We ran r2SCAN on the (0001) surface plane of MnNi3 (space group No. 194) (thickness t = 6.1 Å) and found that its magnetization M is 1.56 Bohr magnetons per atom. We ran HSE06 on CaMnF5 (space group No. 15) (remark: not the ground state; doubtful) and found that its calculated largest spacing between adjacent energy levels near the Fermi level is 3.101 eV. When Pt6AgAu3Cu4 (space group No. 1) is calculated with PBEsol, the formation enthalpy is -0.02 eV per atom. When the (010) surface plane of Ca3Ga2Ge4 (space group No. 12) (thickness t = 4.1 Å) is calculated with HISS, the calculated bandgap energy is 0.36 eV. We ran BEEF-vdW on FeIr3Ag2Rh10 (space group No. 25) (small pair separation) (remark: doubtful) and found that its total magnetic moment per cell is 3.808 Bohr magnetons. We ran r2SCAN on the (100) surface plane of Mg5Sb (space group No. 65) (thickness t = 4.4 Å) and found that its electron work function is 3.88 eV. We ran r2SCAN on TiNi2 (space group No. 194) and found that its unit cell dimension a is 4.701 Å, its length of lattice vector c is 7.667 Å, its density ρ is 7.482 g/cm^3, its mean NN distance is 2.471 Å and its minimum interatomic distance is 2.331 Å. We ran r2SCAN on F at the O position (F_O) in NiTeO2 (space group No. 166) (on 1 of 16 sublattice sites) and found that its unit cell dimension a is 3.153 Å, its length of lattice vector c is 18.64 Å, its ⟨d⟩ from the doped site to its 4 NNs is 2.192 Å and its ΔV_atom/V_atom is 1.240 %. When Nb2Tl5S4Cl9 (space group No. 71) is calculated with DD-r2SCANH, the calculated largest spacing between adjacent energy levels near the Fermi level is 3.233 eV and the calculated electronic gap between occupied and empty levels is 3.233 eV. When SrBi2ZrO6 (space group R3) is calculated with HISS, the calculated largest spacing between adjacent energy levels near the Fermi level is 4.909 eV and the calculated electronic gap between occupied and empty levels is 4.909 eV. We ran HSE06 on Sc3Cu2 (space group No. 123) and found that its near-Fermi-level density of states (DOS, window half-width ≈ 0.2 eV) is 0.657 states/eV per atom. We ran AM05 on Ti2TaNbCo4Al4 (space group Cm) and found that its near-Fermi-level density of states (DOS, window half-width ≈ 0.4 eV) is 0.689 states/eV per atom. We ran LDA on Sn2SiGeS4Se4 (space group No. 1) (remark: doubtful: it includes the strain energy of another functional's geometry) and found that its energy relative to the composition-weighted average of SnGeS2Se2 and SnSiS2Se2 in their Cm forms is -0.867 meV atom⁻¹. We ran HSE06 on a neutral O vacancy (V_O) (site 2 of 3) in Ta2O5 (space group No. 63) (42-atom simulation cell, O-rich chemical potentials) (remark: doubtful: it includes the strain energy of another functional's geometry) and found that its energy of formation is 5.86 eV. When a (110) film of Ca2Pd2In3 (about 8 Å thick (on the ordered crystal's own axes), with Sr for the outermost Ca) is calculated with BEEF-vdW, the electron work function is 2.98 eV. We ran PBEsol on a neutral N vacancy (V_N) in AlB3N4 (space group No. 215) (simulation box of 64 atoms) and found that its calculated largest spacing between adjacent energy levels near the Fermi level is 2.238 eV and its calculated electronic gap between occupied and empty levels is 0.000 eV. When LaNi2GeSb (space group No. 129) is calculated with PBEsol+DMFT, the largest long-lived d-shell local moment in the paramagnetic state is 0.063 Bohr magnetons, the largest instantaneous d-electron local moment is 0.986 Bohr magnetons and the mass enhancement factor is 1.205. When Nb2Te (space group P4/nmm) is calculated with PET-OMat-S (machine-learned potential) (remark: doubtful: it includes the strain energy of another functional's geometry), the formation enthalpy is -0.28 eV per atom. We ran PBEsol on Pt substituting for Cu (next to 10 Cu, 3 Ni and 1 Y) in YNi3Cu9 (space group P-1) (1 in 18) and found that its near-Fermi-level density of states (DOS, window half-width ≈ 0.4 eV) is 0.540 states/eV per atom. When K2Au4AsPSe8 (space group No. 16) is calculated with SevenNet-l3i5 (machine-learned potential) (remark: doubtful: it relaxed to a cell whose proportions differ from the given one's by over 8%), the mean atomic volume is 30.3 Å3/atom. When Li substituting for Ge (site 1 of 2) in GeS2 (space group Fdd2) (1 in 12) is calculated with PBEsol (remark: doubtful: this method may have relaxed the cell to another structure than the given one), the ΔE_sub is 1.60 eV. When the (100) surface of Pt4Cu5 (space group I4/mmm) (15.8 Å film) is calculated with r2SCAN, the E_surf is 2.02 J/m^2. We ran r2SCAN on Ga substituting for In in PtIn2 (space group Fm-3m) (1 in 16) and found that its ΔE_sub is 0.19 eV. When the (11-20) surface plane of BaSnO3 (space group No. 148) (thickness t = 11.4 Å) is calculated with rMS-RPBEl, the E_vac − E_CBM is 2.37 eV. Experiment gives BaSnO3 (Pm-3m) an electron affinity of 3.91 eV. We ran HSE06 on Hf at the Sn position (Hf_Sn) in SnSb2Te4 (space group No. 166) (on 1 of 4 sublattice sites) (remark: doubtful: it includes the strain energy of another functional's geometry) and found that its ΔE_sub is -0.34 eV. When the (10-10) surface plane of MgPdF6 (space group No. 148) (thickness t = 4.3 Å) is calculated with HISS, the ionisation energy is 9.89 eV. When Sc4InGaN2 (space group No. 187) is calculated with r2SCAN, the unit cell dimension a is 3.248 Å and the length of lattice vector c is 14.40 Å. We ran r2SCAN on Cu at the Al position (Cu_Al) in Co2AlSi2 (space group No. 164) (on 1 of 6 sublattice sites) and found that its ΔE_sub is 1.35 eV. We ran r2SCAN on a (10-10) film of Ba7Sr4Ca (about 12 Å thick (on the ordered crystal's own axes), with K for the outermost Ba) and found that its electron work function is 2.31 eV. When Sr2Pt2Al3GaSi2 (space group No. 5) is calculated with SG4, the mean atomic volume is 19.3 Å3/atom. When Ti2VO5 (space group No. 15) is calculated with r2SCAN+rVV10, the maximum site-projected spin moment is 1.986 Bohr magnetons. We ran PBEsol on the (010) surface plane of In2GaAl2As5 (space group No. 44) (thickness t = 6.2 Å) and found that its E_surf is 0.72 J/m^2.